Simulation summary

bismuth trifluoride [Imm2, #44] by r²SCAN+rVV10 shifted to the HSE06 gap → n(0) 1.80, ε_∞ 3.24, refractive index at 589 nm 1.83, Δn (long-wavelength limit) 0.068, refractive-index anisotropy at 589 nm 0.070, V_d 43 [measured: BiF3 (cubic, Fm-3m): refractive index 1.74 (at 589 nm)]
Mg₄Rh₅Sn [P4/mmm, #123] by r²SCAN → ρλ along the worst axis 25.5 ×10⁻¹⁶ Ω m²
Y₂BiS [R3̄m, #166] by r²SCAN+rVV10 → σ_abs/V for a small spherical nanoparticle in water at λ = 400–700 nm 14 μm²/μm³, σ_abs/V for a small spherical nanoparticle in water at λ = 700–1350 nm 9.8 μm²/μm³
Sc₂HfZr₃N₆ [C2/m, #12] by r²SCAN → C44 188 GPa, C55 187 GPa, C66 175 GPa, C15 -21.3 GPa, C25 20.9 GPa, C35 -0.6 GPa